DFT results

## NiPtS4 (P2/m)
r2SCAN+rVV10 results
elastic constant C44: 8.5 GPa
elastic constant C55: 6.5 GPa
elastic constant C66: 63.5 GPa
elastic constant C15: 1.9 GPa
elastic constant C25: -1.8 GPa
elastic constant C35: 0.5 GPa

## Zr8Co2RhCu intermetallic (C222)
DFT-r2SCAN results
Fermi-level DOS projected onto Zr 4d orbitals (per eV per Zr atom): 1.06
Fermi-level DOS projected onto Co 3d orbitals (per eV per Co atom): 0.71
Fermi-level DOS projected onto Rh 4d orbitals (per eV per Rh atom): 0.29
Fermi-level DOS projected onto Cu 3d orbitals (per eV per Cu atom): 0.11

## hafnium iridium boride (Hf2IrB2) (P4/mbm)
DFT-r2SCAN results
absorption cross section per unit volume of a small sphere in water from 400 to 700 nm: 14 μm²/μm³
absorption cross section per unit volume of a small sphere in water from 700 to 1350 nm: 3.9 μm²/μm³

## calcium tin hydride (Ca3SnH2) (Cmcm)
DFT-r2SCAN results
mean atoms-in-molecules (AIM) basin volume for Ca: 15.6 Å^3
mean atoms-in-molecules (AIM) basin volume for Sn: 62.0 Å^3
mean atoms-in-molecules (AIM) basin volume for H: 11.4 Å^3

## Y6WO12 (R-3)
r2SCAN shifted to the HSE06 gap results
static index of refraction (electronic only): 2.01
high-frequency dielectric constant: 4.03
real part of the complex refractive index at 589 nm: 2.05
birefringence Δn at long wavelengths: 0.039
double refraction for 589 nm light: 0.041
Abbe's number: 32

## chromium phosphide (Cr8P5) (Amm2)
DFT-r2SCAN results
mean atoms-in-molecules (AIM) basin volume for Cr: 10.8 Å^3
mean atoms-in-molecules (AIM) basin volume for P: 18.1 Å^3

## K1 Na1 O5 Si2 (P21/c)
DFT-r2SCAN results
modulus of elasticity in shear: 27.8 GPa
Young's modulus: 69.2 GPa
transverse contraction ratio: 0.25
ρ: 2.70 g cm⁻³
bulk modulus: 44.0 GPa
universal elastic anisotropy index: 0.59

## FeCu2Al4 intermetallic (I4/mmm)
DFT-r2SCAN results
modulus of elasticity in shear: 75.1 GPa
Young's modulus: 186 GPa
transverse contraction ratio: 0.24
ρ: 4.93 g cm⁻³
bulk modulus: 119 GPa
universal elastic anisotropy index: 0.48

## Ni2TiGa intermetallic (P63/mmc)
DFT-r2SCAN results
worst-axis ρ0λ: 43.8 ×10⁻¹⁶ Ω m²

## Ti3Zn2 intermetallic (I4/mmm)
DFT-r2SCAN results
unscreened Drude plasma frequency ħω_p: 3.69 eV
minimum Drude plasma frequency over polarization directions: 2.37 eV
lowest plasmon energy ħω_pl: 15.49 eV
plasmonic FOM (−Re ε/Im ε) at 633 nm: 0.04
αs (opaque sample): 42 %
fraction of daylight transmitted by a 10-nm-thick film: 23 %

## copper chromium oxide (CuCr2O5) (C2/c)
r2SCAN+U results
magnetic moment at the Cu site: -0.60 Bohr magnetons
magnetic moment at the Cr site: 1.78 Bohr magnetons

## LiV2O5 (Pmn21)
r2SCAN+U results
V 3d orbital occupancy per atom: 2.9
centroid of the occupied V 3d PDOS (E_VBM = 0): -4.34 eV
O 2p orbital occupancy per atom: 4.8
centroid of the occupied O 2p PDOS (E_VBM = 0): -4.02 eV

## Ta5Ga2Al intermetallic (I4/mcm)
DFT-r2SCAN results
N(EF): 0.50 per eV per atom

## bismuth nickel hafnium oxide (Bi2NiHfO6) (P21/c)
r2SCAN+U results
bulk elastic modulus: 159 GPa

## Sc6SiTe3Se2 (C2/m)
DFT-r2SCAN results
Sc 3d orbital occupancy per atom: 1.9
DOS-weighted average of E − EF over occupied Sc 3d states: -2.77 eV
Si 3p orbital occupancy per atom: 3.4
DOS-weighted average of E − EF over occupied Si 3p states: -2.45 eV
Te 5s orbital occupancy per atom: 1.7
DOS-weighted average of E − EF over occupied Te 5s states: -12.45 eV

## praseodymium copper germanide (PrCu2Ge2) (I4/mmm)
DFT-r2SCAN results
ε′(633 nm): -0.53
optical dielectric constant (imaginary part, 633 nm): 17